Calculated properties

GeSnTe₂ in R3̄m, shear strain of +2.25% between the [11̄00] and [0001] directions by B3LYP => theoretical minimum direct band gap 0.815 eV